First-principles data

Within r2SCAN meta-GGA, Ag on Zn's site in zinc-blende ZnSe (F-43m) (charge -1) is found to have an average Bader charge of 4 Se atoms 2.6 Å from the defect center of -0.76 e and an average Bader charge of 11 Zn atoms 4.0 Å from the defect center of 0.80 e.